formula  symmetry  functional  remark  magnetic moment per atom [μB per atom]
AuBe5-type ZrNi5  F-43m  HSE06+D3  -  0.34
Cr<sub>2</sub>(SO<sub>4</sub>)<sub>3</sub>  #148  r²SCAN+U  in its own antiferromagnetic order  0.00